PBEsol ΔSCF on r2SCAN+rVV10 geometries run on amorphous HfO2 with 6.7 OH per nm², surface Hf atom (bonded to 6 O, and to F of the adsorbate; 3.1 Å below the adsorbate-free surface's top heavy atom) beside intact adsorbed SiF4, coverage 0.84 per nm² (remark: its lab check passed, but had no case like this; one small patch, and a learned potential made the glass; less sure for a transition metal in a compound) finished: core-level Hf 4f7/2 binding-energy shift (relative to the substrate's own line) = 0.67 eV